Calculated properties

We ran r²SCAN on a Br-on-S substitution in YTlSSe (P6_3mc) (site fraction 1/8) and found that its cell parameter a is 4.097 Å, its unit-cell parameter c is 15.59 Å, its mean dopant–neighbour distance over the 3 closest atoms is 2.951 Å and its relative change in volume per atom is 2.335 %.

We ran GAM on a neutral Ga vacancy (next to 1 As and 3 Sb) in In5Ga2AsSb6 (Cm) (42-atom cell, from the pure elements) (remark: doubtful: it includes the strain energy of another functional's geometry) and found that its E_form is 2.10 eV.

When a neutral Cd interstitial in ordered Mg0.5Cd0.5S0.5Se0.5 (Cm) (36-atom cell, chemical potentials of the pure elements) is calculated with r²SCAN, the E_form is 2.81 eV.

When PdPt3Te5Se3 (R3) is calculated with DFT-LDA, the excess enthalpy over a mechanical mixture of R-3 PdPt3Se8 and R-3 PdPt3Te8 is 7.090 meV per atom, the Poisson's ratio (Voigt–Reuss–Hill average) is 0.366, the speed of sound (longitudinal, polycrystalline) is 4.009 km s⁻¹, the speed of sound (shear waves, polycrystal) is 1.845 km s⁻¹ and the Debye temperature (elastic) is 222.1 K.

We ran mBEEF on the YZr3(0001) surface (P6_3/mmc) (7.8 Å thin film) (remark: doubtful: it includes the strain energy of another functional's geometry) and found that its surface energy is 1.46 J/m².

When ordered Hf1.5Ti1.5CN2 (P4mm) is calculated with r²SCAN, the electronic density of states near the Fermi level (within about 0.4 eV) is 0.290 states/eV per atom.

When Sc4RuAg3 (P4/mmm) is calculated with HSE (remark: doubtful: it includes the strain energy of another functional's geometry), the formation energy is -0.44 eV per atom.

When a vanadium-on-Mo substitution in MoNi2Si3 (Pmc2_1) (site fraction 1/4) is calculated with r²SCAN, the electronic density of states near the Fermi level (within about 0.4 eV) is 0.269 states/eV per atom.

When a neutral P vacancy (site 3 of 7) in Ga5Al2P7 (R3m) (42-atom host supercell) is calculated with r²SCAN, the average outward displacement of the defect's nearest neighbors is -0.190 Å and the displacement d_max of the most displaced host atom is 0.311 Å.

We ran HSE on neutral antisite Se on the Ni sublattice in MnNiSe2 (P-3m1) (36-atom host supercell) (remark: doubtful) and found that its net spin magnetic moment per cell is 27.07 Bohr magnetons and its maximum local spin moment is 4.400 Bohr magnetons.

We ran PET-OMat-S (machine-learned potential) on the (100) surface of Ca4Pd2N (I4/mmm) (9.3 Å film) and found that its surface energy is 0.53 J/m².

When the (010) surface of FeTi2Si2 (C2/m) (7.5 Å film) is calculated with mBEEF, the electronic density of states near the Fermi level (within about 0.2 eV) is 0.603 states/eV per atom, the spin polarisation of the electronic states near the Fermi level is -4.35 % and the maximum local spin moment is 2.344 Bohr magnetons.

When Ti2V3C4 (C2/m) is calculated with r²SCAN, the cell parameter a is 9.793 Å, the cell length b is 2.960 Å and the unit-cell parameter c is 7.271 Å.

We ran HSE on the TaNbNi(010) surface (Fddd) (8.4 Å thin film) (remark: doubtful: it includes the strain energy of another functional's geometry) and found that its surface energy is 2.70 J/m².

We ran r2SCAN+rVV10 on a sheet of GeI2 (P63mc) (2 layers) and found that its mean nearest-neighbor separation is 3.001 Å, its thickness between the outermost atoms is 10.43 Å and its average spacing between neighboring layers is 6.934 Å.

When a W-on-Mo substitution (site 2 of 6) in Nb2Mo6C3N5 (P3m1) (W doping level: 5.56%) is calculated with vdW-DF3-opt1, the electronic density of states near the Fermi level (within about 0.4 eV) is 0.344 states/eV per atom.

We ran GGA-PBEsol on a neutral Na vacancy in ordered Cs0.5Na0.5C (Pbcm) (32-atom host supercell) and found that its net spin magnetic moment per cell is 1 Bohr magnetons and its maximum local spin moment is 0.037 Bohr magnetons.

We ran r²SCAN on the (100) surface of SrTcO3 (C2/m) (12.2 Å film) and found that its EA is 2.95 eV.

We ran r2SCAN+D3(BJ)-ATM on CaLaAgSe3 (Cmcm) and found that its calculated widest gap in the density of states around E_F is 1.850 eV and its calculated energy of the lowest unoccupied state relative to the highest occupied state is 1.850 eV.

We ran r2SCAN+SOC on BaPdZn2 (R3m) (remark: doubtful: it includes the strain energy of another functional's geometry) and found that its formation energy is -0.46 eV per atom.

We ran GGA-PBEsol on a Li-on-Ca substitution in Ca2RuZn3 (R-3m) (site fraction 1/8) and found that its cell parameter a is 5.398 Å, its unit-cell parameter c is 12.71 Å, its mean dopant–neighbour distance over the 16 closest atoms is 3.117 Å and its relative change in volume per atom is -1.801 %.

When TaAl6 (I4/mmm) is calculated with DFT-LDA, the electronic density of states near the Fermi level (within about 0.2 eV) is 0.366 states/eV per atom.

We ran DD-r2SCANH on a neutral Ge vacancy in Mg2GeO4 (Fddd) (28-atom host supercell) and found that its calculated energy of the lowest unoccupied state relative to the highest occupied state is 4.135 eV, its net spin magnetic moment per cell is 4 Bohr magnetons and its maximum local spin moment is 0.897 Bohr magnetons.

When the ordered Hf0.5Zr0.5Ge(010) surface (Pmc2_1) (5.3 Å thin film) is calculated with rev-vdW-DF2 (remark: doubtful: it includes the strain energy of another functional's geometry), the surface energy is 2.21 J/m².